We ran RPBE//r²SCAN+rVV10 on the removal of one surface atom as NiCl2(g) on initially unpassivated NiAl(110) with chlorine adsorbed to an areal density of 13.0 atoms/nm² (0.92 nm² surface cell) (remark: not checked against measurements; a rebuilt layer, which a real surface needn't reach; an upper bound; r2SCAN+rVV10's magnetism here may be an artefact) and found that its minimum removal energy over the sites sampled, any ligands coming from the surface is 2.11 eV.